Simulation summary

orthorhombic HgAg2GeS2Te2 (Aem2) was studied in PET-OMat-S (machine-learned potential), where its energy of formation equals -0.1 eV/atom.